1. ZrAgAl (P31m), neutral Ag interstitial, 27-atom cell: r²SCAN+SOC density of states within about 0.4 eV of the Fermi energy 0.536 states/eV per atom
2. TaPt (Pmma): HSE06 hybrid DFT density of states within about 0.4 eV of the Fermi energy 0.611 states/eV per atom
3. Na2NiH4 (I4/mmm): DFT (PBEsol) density of states within about 0.4 eV of the Fermi energy 0.153 states/eV per atom
4. FeCo2NiSe6 (R3), Cd dopant on a Co site (site 1 of 2), 1 in 6: DFT (PBEsol) density of states within about 0.4 eV of the Fermi energy 0.717 states/eV per atom, spin polarization P close to the Fermi level -12.51 %, total magnetization of the cell 4.985 μ_B, maximum spin magnetic moment on a single atom 1.569 μ_B
5. HfAuAl (P-6m2), neutral missing Au atom, 36-atom cell: WC (remark: doubtful) density of states within about 0.4 eV of the Fermi energy 0.547 states/eV per atom
6. Co2AlSi (Fm-3m): HSE06 hybrid DFT density of states within about 0.4 eV of the Fermi energy 0.216 states/eV per atom, spin polarization P close to the Fermi level 23.04 %, maximum spin magnetic moment on a single atom 0.936 μ_B
7. Sc4Pt2PdCu (R-3m): HSEsol density of states within about 0.4 eV of the Fermi energy 0.474 states/eV per atom
8. Pt7Cu5 (P4mm), Ni dopant on a Pt site (site 4 of 7), 14.3% Ni: r²SCAN+SOC density of states within about 0.4 eV of the Fermi energy 0.845 states/eV per atom, total magnetization of the cell 1.35 μ_B, maximum spin magnetic moment on a single atom 0.787 μ_B, largest magnitude of the atomic orbital moment μL 0.056 μ_B
9. FeAl5 (I4/mcm): WC density of states within about 0.4 eV of the Fermi energy 0.608 states/eV per atom
10. LiCd2La3Pd3 (Amm2): OFR2 density of states within about 0.4 eV of the Fermi energy 0.695 states/eV per atom
11. La2Cu9Mn3P7 (P-6): DFT (PBEsol) (remark: not the ground state) density of states within about 0.4 eV of the Fermi energy 0.429 states/eV per atom, spin polarization P close to the Fermi level -8.40 %, maximum spin magnetic moment on a single atom 3.062 μ_B
12. Ag5Al (P4/mmm), neutral Ag-on-Al antisite defect, 24-atom cell: HSE12s density of states within about 0.4 eV of the Fermi energy 0.254 states/eV per atom
13. V7Rh (Im-3m), Cu dopant on a Rh site, 1 in 4: r2SCAN meta-GGA density of states within about 0.4 eV of the Fermi energy 1.240 states/eV per atom
14. LaYSc6 (P-6m2), neutral interstitial Y, 24-atom cell: HSE06 hybrid DFT density of states within about 0.4 eV of the Fermi energy 1.048 states/eV per atom
15. Y2TeSe (P6_3/mmc), neutral Te-on-Se antisite defect, 32-atom cell: HSE06 hybrid DFT density of states within about 0.4 eV of the Fermi energy 0.302 states/eV per atom
16. Y3Cu3Al2In (Amm2): DFT (PBEsol) density of states within about 0.4 eV of the Fermi energy 0.527 states/eV per atom
17. Pd2CuIn (P4/mmm), Fe dopant on a Cu site, 1 in 8: DFT (PBEsol) density of states within about 0.4 eV of the Fermi energy 0.349 states/eV per atom, spin polarization P close to the Fermi level -29.89 %, total magnetization of the cell 3.305 μ_B, maximum spin magnetic moment on a single atom 3.118 μ_B
18. WP2 (Cmc2_1), Ag dopant on a W site, 25% Ag: rSCAN (remark: doubtful: the average over energy may be far from the value at the Fermi level itself, and can even change the other way) density of states within about 0.4 eV of the Fermi energy 0.266 states/eV per atom
19. B2 VMn: DFT-LDA density of states within about 0.4 eV of the Fermi energy 0.535 states/eV per atom
20. Ca3Au4Zn2In2 (P-3m1): N12 density of states within about 0.4 eV of the Fermi energy 0.474 states/eV per atom
21. Cr3Al (Pm-3n), Pb dopant on an Al site, 1 in 8: HSE06 hybrid DFT density of states within about 0.4 eV of the Fermi energy 0.544 states/eV per atom
22. BaMoO3 (P6_3/mmc), Sc dopant on a Mo site, 1 in 8: r2SCAN meta-GGA density of states within about 0.4 eV of the Fermi energy 0.381 states/eV per atom
23. La2Pd3CuAl4 (P-4m2): DFT (PBEsol) density of states within about 0.4 eV of the Fermi energy 0.720 states/eV per atom
24. Nb2V3Al (R-3m): HSE06 hybrid DFT density of states within about 0.4 eV of the Fermi energy 0.788 states/eV per atom